Simulation summary

Stillinger-Weber (force field) run on Hg2ZnS3 (P3m1) finished: single-crystal elastic constant C44 = 23.48 GPa, ν_VRH = 0.350, polycrystalline P-wave velocity = 4.198 km s⁻¹, transverse acoustic velocity v_T in polycrystalline form = 2.019 km s⁻¹, Debye temperature derived from elastic moduli = 236.9 K
PET-OMat-S (machine-learned potential) run on trigonal Al2W3HfC2 (P3m1, #156) finished: single-crystal elastic constant C44 = 122.2 GPa, ν_VRH = 0.275, polycrystalline P-wave velocity = 5.201 km s⁻¹, transverse acoustic velocity v_T in polycrystalline form = 2.897 km s⁻¹, Debye temperature derived from elastic moduli = 397.2 K
DFT (LDA) run on L12 ScPd3 (Pm-3m) finished: single-crystal elastic constant C44 = 104.0 GPa, ν_VRH = 0.319, polycrystalline P-wave velocity = 5.332 km s⁻¹, transverse acoustic velocity v_T in polycrystalline form = 2.750 km s⁻¹, Debye temperature derived from elastic moduli = 372.9 K
DFT-PBEsol run on tetragonal In3NAs2 (I-4m2, #119) finished: single-crystal elastic constant C44 = 33.76 GPa, ν_VRH = 0.332, empirical-model Hv = 4.119 GPa, polycrystalline P-wave velocity = 4.235 km s⁻¹, transverse acoustic velocity v_T in polycrystalline form = 2.124 km s⁻¹, Debye temperature derived from elastic moduli = 248.4 K